| Formula | System | Method | Remark | Result |
|---|---|---|---|---|
| MgO(100) (clean surface) | N atom (bonded to 2 C and Si, and to Mg of the surface; one of 2 alike) of intact adsorbed SiMe2(NMe2)2, coverage = 0.71/nm2 | r²SCAN on r²SCAN+rVV10 geometries | - | N Bader charge (ground state) -1.51 e; Q_Bader of N (final state, incl. core-hole charge) -1.32 e; Bader electrons gained by the adsorbate upon core-hole creation (overestimates the charge transfer) 0.10 |
| AlN(10-10) (clean surface) | surface N atom (bonded to 3 Al, and to Hf of the adsorbate; level with the adsorbate-free surface's top heavy atom) beside intact adsorbed Hf(NMe2)4, coverage = 0.59/nm2 | r²SCAN on r²SCAN+rVV10 geometries | partly dissociated, with a bond stretched by over 18% | N Bader charge (ground state) -2.23 e; Q_Bader of N (final state, incl. core-hole charge) -1.68 e |